The reaction O-H* + ZnEt2 → O-ZnEt* + C2H6 (ZnEt2 = diethylzinc) at a full inhibitor layer of (dimethylamino)trimethylsilane (bound by SiMe3(NMe2) + H* → SiC3H9* + C2H7N; 2.5 per nm²) on a-HfO2 slab with 6.7 surface OH per nm² (supercell area of 1.19 nm²) was studied in r2SCAN+rVV10 (remark: one patch of a glass that a learned potential made), where its interatomic distance between the reacting hydrogen and carbon atoms at the transition state equals 1.51 Å, its interatomic distance between the reacting zinc and oxygen atoms at the transition state equals 2.75 Å, its interatomic distance between the reacting oxygen and hydrogen atoms at the transition state equals 1.14 Å and its interatomic distance between the reacting zinc and carbon atoms at the transition state equals 2.14 Å.

The reaction O-H* + Ru(EtCp)2 → O-Ru(EtCp)* + EtCpH (Ru(EtCp)2 = bis(ethylcyclopentadienyl)ruthenium) at a full inhibitor layer of bis(dimethylamino)dimethylsilane (bound by SiMe2(NMe2)2 + H* → SiC4H12N* + C2H7N; 2.1 per nm²), less one molecule per cell, on a-SiO2 slab with 4.1 surface OH per nm² (cell footprint 1.45 nm², gas pressure set to 10 Pa) was studied in transition-state theory on ωB97M-V//r2SCAN+rVV10 (remark: not checked against measurements; one patch of a glass that a learned potential made; the reference layer relaxed to a lower form; the slab has a lower form; with estimated vibrations), where its common logarithm of the net per-site reaction rate in s⁻¹ at 150 °C, competition from other reactions ignored equals -20.6, its common logarithm of the net per-site reaction rate in s⁻¹ at 250 °C, competition from other reactions ignored equals -16.9 and its common logarithm of the net per-site reaction rate in s⁻¹ at 350 °C, competition from other reactions ignored equals -14.7.

Within r2SCAN+rVV10, the reaction [C2H3O2]* + CoCp(CO)2 → [C2H3O2]Co(C5H5)(CO)* + CO (CoCp(CO)2 = dicarbonyl(cyclopentadienyl)cobalt) at a full inhibitor layer of acetic acid (bound by AcOH → C2H3O2* + ½ H2; 6.7 per nm²), less one molecule per cell, on clean (111) surface of copper (supercell area of 1.48 nm²) (remark: not checked against measurements) is found to have an energy of the adsorbed products relative to the separated reactants of 1.11 eV and a reaction energy including product desorption, relative to the separated reactants of 1.14 eV.

The reaction RuO4 → RuO3* + O* at a full inhibitor layer of ethanethiol (bound by EtSH → C2H5S* + ½ H2; 6.3 per nm²) on clean (0001) surface of ruthenium (cell footprint 1.57 nm², gas pressure set to 10 Pa) was studied in transition-state theory on optB88-vdW//r2SCAN+rVV10 (remark: not checked against measurements; each molecule is taken to wait as the bound ion; from a constrained structure, not a true saddle; the adsorbed precursor is ionized, so this holds only at about one per cell; the inhibitors move aside, over an unknown barrier; the rate leaves out the wait in a deeper state, so may be far too fast; the top may be a constrained point on the way into the layer; with estimated vibrations), where its common logarithm of the net per-site reaction rate in s⁻¹ at 350 °C, competition from other reactions ignored equals 2.3.